First-principles data

| Crystal | Symmetry | Case | Functional | Remark | Result |
|---|---|---|---|---|---|
| Zn3MgSr4 | Pmm2 | V_Zn^{×} center (7-fold site), 32 atoms per supercell, pure elements as reference | r²SCAN | - | E_form 0.64 eV |
| CdZnTe2 | P-4m2 | - | HSE06 | - | unit-cell parameter a 4.497 Å; length of lattice vector c 12.71 Å |
| VCr7Fe | Fmm2 | - | r²SCAN | - | D(E) averaged from about 0.4 eV below to about 0.4 eV above E_F 0.781 states/eV per atom; spin polarization near the Fermi level 26.58 %; highest spin magnetic moment among all atomic sites 2.145 μB; mixing energy relative to VCr8 and VFe8 in the I4/mmm structure 80.44 meV/atom |
| Sc6SnSe5 | C2/m | - | PBEsol | - | D(E) averaged from about 0.4 eV below to about 0.4 eV above E_F 0.527 states/eV per atom |
| In2Zn3Ge3N8 | Cmm2 | V_In^{×} center (site 1 of 2), supercell of 32 atoms | r²SCAN | doubtful: the cell, or its vacuum, may be too small for this result | average outward relaxation of the first-neighbor shell around the defect 0.415 Å; maximum displacement of a host atom from its unrelaxed position 0.877 Å |
| Rh3Ir7 (0 1 0) | C2/m | film 7.6 angstroms in thickness | LDA | - | D(E) averaged from about 0.2 eV below to about 0.2 eV above E_F 1.598 states/eV per atom |
| ZrSc6S8 | Fm-3m | N_i^{×} center, 30 atoms per supercell, pure elements as reference | r²SCAN | - | E_form 1.40 eV |
| Hf2KCsTe4 | Pm | - | r²SCAN | - | cell volume per atom 32.9 A^3/atom |
| CuLiBaAs2 | P4/nmm | - | PBEsol | - | D(E) averaged from about 0.4 eV below to about 0.4 eV above E_F 0.377 states/eV per atom |
| Sc2Te3 | R-3c | - | GW (G0W0@r2SCAN) | - | calculated band gap E_g 1.40 eV |
| YTlGeBr6 | P312 | (11-20) surface, 10.8 Å film | LDA | doubtful: it includes the strain energy of another functional's geometry | surface energy σ 0.26 J/m^2 |
| A15 PdV3 | - | Zn_V center, 16.7% Zn doping | WC | - | D(E) averaged from about 0.4 eV below to about 0.4 eV above E_F 1.092 states/eV per atom |
| LiGaSe2 | I-42d | - | PET-MAD-S 1.6+D3(BJ) (machine-learned potential) | - | isotropic shear modulus μ (Hill approximation) 19.00 GPa; modulus of elasticity (Hill average) 49.15 GPa; elastic stiffness coefficient c11 55.17 GPa; elastic stiffness coefficient c12 27.08 GPa; elastic stiffness coefficient c13 34.18 GPa; elastic stiffness coefficient c33 56.93 GPa |
| FeZr5Sb3 | P63/mcm | Bi_Sb center, 1-in-12 replacement | PBEsol | - | D(E) averaged from about 0.4 eV below to about 0.4 eV above E_F 0.730 states/eV per atom; spin polarization near the Fermi level -4.92 % |
| GaPt2Mg | P4/mmm | - | r²SCAN | - | D(E) averaged from about 0.4 eV below to about 0.4 eV above E_F 0.236 states/eV per atom |
| AlCoTaLi (1 1 0) | F-43m | film 16.6 angstroms in thickness | HISS | doubtful: it includes the strain energy of another functional's geometry | surface energy σ 2.57 J/m^2 |
| Al2TaZr3C2 | Cm | - | r²SCAN | - | mean Ta–neighbor distance (3 nearest neighbors) 2.180 Å; mean Zr–neighbor distance (3 nearest neighbors) 2.296 Å |
| AgGaTe2 | R3m | neutral Te-on-Ga antisite, 28-atom cell, from the pure elements | HSE06 | doubtful: it includes the strain energy of another functional's geometry | E_form 1.29 eV |
| ZrVMoGe2 | Pmc21 | - | PBEsol | - | D(E) averaged from about 0.4 eV below to about 0.4 eV above E_F 0.757 states/eV per atom; isotropic shear modulus μ (Hill approximation) 93.53 GPa; modulus of elasticity (Hill average) 238.2 GPa; highest Gamma-point phonon wavenumber of the calculated cell 309.5 cm⁻¹; mixing energy relative to V2MoGe2 and Zr2MoGe2 in the P4/mbm structure 62.63 meV/atom; VRH Poisson's ratio 0.273 |
| MnMgGe | - | (100)-cut slab, thickness of about 8 Å, with substitution of the outermost Mg by Zn | PBEsol | - | D(E) averaged from about 0.2 eV below to about 0.2 eV above E_F 0.549 states/eV per atom; spin polarization near the Fermi level -8.23 %; highest spin magnetic moment among all atomic sites 2.966 μB |
| Sc2AgGa2 | P4/mbm | neutral Ga vacancy, 30-atom cell | r²SCAN | - | D(E) averaged from about 0.4 eV below to about 0.4 eV above E_F 0.615 states/eV per atom |
| Pd4Ni4PtFeMn2 | P1 | - | WC | - | calculated band gap E_g 0.00 eV |
| Y2Au3Ga4Al | C222 | - | PBEsol | - | unit-cell parameter a 5.770 Å; lattice parameter b 5.798 Å; length of lattice vector c 11.28 Å |
| NaAg2Cl3 | I4/mmm | - | r2SCAN+D4 | - | calculated E_g (direct) 3.279 eV |